Simulation summary

When the (100) surface of ZrVSe4 (space group P21) (11.1 Å film) is calculated with optB88-vdW, the computed bandgap is 0.00 eV.

We ran HSE06 on the (110) surface of NbRh2Al3 (space group P4/mmm) (4.2 Å film) and found that its computed bandgap is 0.00 eV.

When a slab cut parallel to the (010) plane of CaPb2Te3 (~10 Å thick) is calculated with SCAN+rVV10, the computed bandgap is 1.08 eV.

When orthorhombic TaRh2 (space group Cmmm, orthorhombic) is calculated with HSE06, the computed bandgap is 0.00 eV.

We ran HSE06 on a (110) film of W3GeSi5 (about 9 Å thick) and found that its computed bandgap is 0.00 eV.

We ran LDA on a slab cut parallel to the (001) plane of PdNi (~9 Å thick ({311} of the parent cubic lattice)) and found that its computed bandgap is 0.00 eV.

We ran N12 on monoclinic PbCdSn2Te4 (space group C2/m, monoclinic) (remark: doubtful: the gap is so narrow that the bands may be crossed or inverted) and found that its computed bandgap is 0.03 eV.

When the (110) face of tetragonal ordered PdGe0.5Si0.5 (space group P4mm, tetragonal) (film thickness 19.3 Å) is calculated with PBEsol, the computed bandgap is 0.00 eV.

We ran LDA on hexagonal ScFe6Ge6 (space group P6/mmm, hexagonal) (remark: not the ground state) and found that its computed bandgap is 0.00 eV.

We ran HSEsol on hexagonal TaNiCu (space group P-6m2, hexagonal) and found that its computed bandgap is 0.00 eV.

When the (11-20) face of rhombohedral Cd2Zn2S3Se (space group R3m, rhombohedral) (film thickness 10.0 Å) is calculated with HISS, the computed bandgap is 3.10 eV.

When orthorhombic Cu2InAlS4 (space group Fmm2, orthorhombic) is calculated with HSE06, the computed bandgap is 1.84 eV.

We ran HSE06 on a (111) film of TaRh3 (about 11 Å thick) and found that its computed bandgap is 0.00 eV.

We ran HSE06 on the (001) face of monoclinic Zn2ZrF8 (space group C2/m, monoclinic) (film thickness 4.3 Å) and found that its computed bandgap is 7.13 eV.

We ran HISS+SOC on the (010) face of triclinic Mg2Pb2Se3Te (space group P1, triclinic) (film thickness 4.2 Å) and found that its computed bandgap is 2.56 eV.

When the (001) face of orthorhombic LaCoGe2 (space group Cmcm, orthorhombic) (film thickness 6.3 Å) is calculated with LDA, the computed bandgap is 0.00 eV.